Simulation summary

cuspidine-type La₄Ga₂O₉, (201̄) slab, GaO₂ termination above La₄O₅
functional: r²SCAN
E_surf: 1.0 J/m²

Mg6Se5S (space group C2/m), Se on S's site, in the growth that favours it most
functional: r²SCAN with HSE06 band edges
formation energy (EF = Eg/2): -0.05 eV

C54 titanium digermanide (space group Fddd, #70), single indium impurity atom
functional: r²SCAN
remark: it replaces Ge; with a chemical potential of 0.0 eV for the replaced atom
heat of solution with respect to the pure elemental solute: 0.77 eV

Mo₂SeS₃ (space group P3m1, #156), Se-on-S antisite, Wyckoff 1b, x = 1/3, y = 2/3, z = 0.12, at the chemical potential limit most favourable to the defect
functional: r²SCAN+rVV10 with HSE06 band edges
formation energy E_f of the defect with charge 0 for a Fermi level at the top of the valence band: -0.04 eV
formation energy E_f of the defect with charge -1 for a Fermi level at the top of the valence band: 1.54 eV

Zr2N2S (space group P-3m1), (01-11) surface, ending in N over Zr, from the bulk band edges
functional: r²SCAN
electron affinity (EA): 4.2 eV

LaₓY₁₋ₓScO₃ (x = 0.25) (space group Pnma, #62), random-alloy phase
functional: r²SCAN
ΔHf: -3.8 eV per atom

Al₄TiO₈ (space group C2/m, #12), N at the O position, site multiplicity 4, Wyckoff letter i, coordinates 0.44, 0, 0.08
functional: HSE
transition level ε(0/−) measured from the VBM: 1.94 eV
transition level ε(0/−) measured down from the CBM: 2.23 eV

TlCdBr3 (space group Pnma), (001) surface, ending in Br over Tl
functional: r²SCAN+rVV10
azimuthally averaged tensile surface stress: -0.1 N/m